First-principles data

PaRb₃O₄ (Cmmm) by r2SCAN meta-GGA -> average net Bader charge per Rb atom 0.82 e, average net Bader charge per Pa atom 2.84 e, average net Bader charge per O atom -1.33 e
PuSc₂Ba₃O₉ (P-3m1) by r2SCAN+U -> average net Bader charge per Ba atom 1.59 e, average net Bader charge per Sc atom 2.07 e, average net Bader charge per Pu atom 2.62 e, average net Bader charge per O atom -1.28 e
Al₂AgCu (Cmcm) by r2SCAN meta-GGA -> average net Bader charge per Cu atom -1.44 e, average net Bader charge per Ag atom -0.61 e, average net Bader charge per Al atom 1.02 e
BaIrV2O8 (P-3) by r2SCAN meta-GGA -> average net Bader charge per Ba atom 1.68 e, average net Bader charge per Ir atom 2.01 e, average net Bader charge per V atom 2.23 e, average net Bader charge per O atom -1.02 e
RuTl₂Cl₂F₄ (P-1) by r2SCAN meta-GGA -> average net Bader charge per Tl atom 0.87 e, average net Bader charge per Ru atom 1.95 e, average net Bader charge per Cl atom -0.52 e, average net Bader charge per F atom -0.66 e
Rh₄Ag₃CaO₁₂ (Im-3) by r2SCAN meta-GGA -> average net Bader charge per Ag atom 1.17 e, average net Bader charge per Ca atom 1.64 e, average net Bader charge per Rh atom 1.55 e, average net Bader charge per O atom -0.95 e
KCaTaS4 (P21/m) by r2SCAN+rVV10 -> average net Bader charge per K atom 0.85 e, average net Bader charge per Ca atom 1.55 e, average net Bader charge per Ta atom 2.04 e, average net Bader charge per S atom -1.11 e
AuZr₃O (Cmcm) by r2SCAN meta-GGA -> average net Bader charge per Zr atom 1.26 e, average net Bader charge per Au atom -2.27 e, average net Bader charge per O atom -1.52 e
NpTe₂Br₂ (C2/m) by r2SCAN+rVV10 -> average net Bader charge per Np atom 1.86 e, average net Bader charge per Te atom -0.29 e, average net Bader charge per Br atom -0.64 e
Al₁₀Mn₂Sc (Cmcm) by r2SCAN meta-GGA -> average net Bader charge per Sc atom 1.51 e, average net Bader charge per Mn atom -2.57 e, average net Bader charge per Al atom 0.36 e
MgZrAg2 (P4/mmm) by r2SCAN meta-GGA -> average net Bader charge per Mg atom 1.54 e, average net Bader charge per Zr atom 1.26 e, average net Bader charge per Ag atom -1.40 e
Ga₂Sc₃ (P4/mbm) by r2SCAN meta-GGA -> average net Bader charge per Sc atom 1.28 e, average net Bader charge per Ga atom -1.93 e
C₅H₆MnN₂O₆ (P2₁/c) by r2SCAN+U+rVV10 -> average net Bader charge per Mn atom 1.61 e, average net Bader charge per C atom 0.90 e, average net Bader charge per O atom -1.29 e, average net Bader charge per N atom -0.79 e, average net Bader charge per H atom 0.54 e
SnCrPtO₆ (P4₂nm) by r2SCAN meta-GGA -> average net Bader charge per Pt atom 1.76 e, average net Bader charge per Cr atom 2.07 e, average net Bader charge per Sn atom 2.62 e, average net Bader charge per O atom -1.07 e
Cs₃HSe₂O₈ (C2/c) by r2SCAN meta-GGA -> average net Bader charge per Cs atom 0.91 e, average net Bader charge per H atom 0.64 e, average net Bader charge per Se atom 2.93 e, average net Bader charge per O atom -1.15 e
CuRb₂SbCl₆ (Fm-3m) by r2SCAN+rVV10 -> average net Bader charge per Rb atom 0.89 e, average net Bader charge per Cu atom 0.77 e, average net Bader charge per Sb atom 1.60 e, average net Bader charge per Cl atom -0.69 e
BaPdHfSe3 (Cmcm) by r2SCAN meta-GGA -> average net Bader charge per Ba atom 1.42 e, average net Bader charge per Pd atom -0.22 e, average net Bader charge per Hf atom 2.06 e, average net Bader charge per Se atom -1.08 e
Bi₂Pb₅Se₂S₆ (P-3m1) by r2SCAN+rVV10 -> average net Bader charge per Pb atom 1.05 e, average net Bader charge per Bi atom 1.17 e, average net Bader charge per Se atom -0.67 e, average net Bader charge per S atom -1.05 e
CaSrSi (P-62m) by r2SCAN meta-GGA -> average net Bader charge per Sr atom 1.30 e, average net Bader charge per Ca atom 1.28 e, average net Bader charge per Si atom -2.58 e
InBi₂Na₃S₆ (C2/m) by r2SCAN meta-GGA -> average net Bader charge per Na atom 0.86 e, average net Bader charge per Bi atom 1.39 e, average net Bader charge per In atom 1.45 e, average net Bader charge per S atom -1.14 e
WAl₂O₆ (P4₂/mnm) by r2SCAN meta-GGA -> average net Bader charge per Al atom 2.60 e, average net Bader charge per W atom 3.22 e, average net Bader charge per O atom -1.40 e
Bi₂GeO₅ (Pnma) by r2SCAN meta-GGA -> average net Bader charge per Bi atom 1.99 e, average net Bader charge per Ge atom 2.46 e, average net Bader charge per O atom -1.29 e
Ga₂AuY (Cmcm) by r2SCAN meta-GGA -> average net Bader charge per Y atom 1.67 e, average net Bader charge per Au atom -1.37 e, average net Bader charge per Ga atom -0.15 e
Zn₂CoNb (F-43m) by r2SCAN meta-GGA -> average net Bader charge per Nb atom 0.91 e, average net Bader charge per Co atom -0.67 e, average net Bader charge per Zn atom -0.12 e
CuPtCaSi₂ (I-4m2) by r2SCAN meta-GGA -> average net Bader charge per Ca atom 1.41 e, average net Bader charge per Pt atom -1.61 e, average net Bader charge per Cu atom -0.12 e, average net Bader charge per Si atom 0.16 e
AgCl₃ (R-3m) by r2SCAN+rVV10 -> average net Bader charge per Ag atom 0.66 e, average net Bader charge per Cl atom -0.22 e
YPd5Ga2 (I4/mmm) by r2SCAN meta-GGA -> average net Bader charge per Y atom 1.76 e, average net Bader charge per Pd atom -0.60 e, average net Bader charge per Ga atom 0.63 e
Cd₂Cs₂Te₂Se (C2/m) by r2SCAN+rVV10 -> average net Bader charge per Cs atom 0.78 e, average net Bader charge per Cd atom 0.64 e, average net Bader charge per Te atom -0.87 e, average net Bader charge per Se atom -1.11 e
Y2Pd9In (P4/mmm) by r2SCAN meta-GGA -> average net Bader charge per Y atom 1.73 e, average net Bader charge per Pd atom -0.48 e, average net Bader charge per In atom 0.83 e
Sr3Mg3Ag8 (Immm) by r2SCAN meta-GGA -> average net Bader charge per Sr atom 1.38 e, average net Bader charge per Mg atom 1.21 e, average net Bader charge per Ag atom -0.97 e
Ti₂SiP₃ (P-4m2) by r2SCAN meta-GGA -> average net Bader charge per Ti atom 1.47 e, average net Bader charge per Si atom 0.37 e, average net Bader charge per P atom -1.10 e
Sr2Pd6BP (R-3m) by r2SCAN meta-GGA -> average net Bader charge per Sr atom 1.41 e, average net Bader charge per Pd atom -0.40 e, average net Bader charge per B atom 0.07 e, average net Bader charge per P atom -0.48 e